Simulation summary

crystal & space group & functional & result \\
\hline
Ba6Co7F26 & Cm & r2SCAN+U & electron density of states mass 14 m_e; effective density of conduction states at 300 K 1.3e+21 per cm³; distance to the next conduction band of its spin 0.20 eV; distance to the conduction bottom of the other spin 0.28 eV; hole density of states mass 16 m_e; effective density of valence states at 300 K 1.6e+21 per cm³ \\
Ga2AuCl8 & No. 12 & r2SCAN+rVV10 & electron density of states mass 17 m_e; effective density of conduction states at 300 K 1.8e+21 per cm³; distance to the next conduction band of its spin 2.46 eV; hole mass 31 m_e; hole density of states mass 13 m_e; effective density of valence states at 300 K 1.1e+21 per cm³ \\